Computed values

compound & symmetry & method & volume [Å³ per atom] \\
\hline
Hf2 P1 S2 & P-3m1 & r2SCAN & 21.4 \\
BaPbBiSb & Pmmm & r²SCAN+rVV10 & 32.4 \\